Computed values

Li2AgPb in F-43m was studied in r2SCAN meta-GGA, where its average volume of lithium atoms by Bader partitioning equals 4.0 Å^3, its average volume of silver atoms by Bader partitioning equals 28.9 Å^3 and its average volume of lead atoms by Bader partitioning equals 37.9 Å^3.
Within r2SCAN meta-GGA, InSn₅ in No. 65 is found to have an interband imaginary permittivity ε″ at 0.5 eV of 134, an interband imaginary permittivity ε″ at 0.75 eV of 50, an interband imaginary permittivity ε″ at 1 eV of 33, an interband imaginary permittivity ε″ at 1.25 eV of 33, an interband imaginary permittivity ε″ at 1.5 eV of 32 and an interband imaginary permittivity ε″ at 2 eV of 28.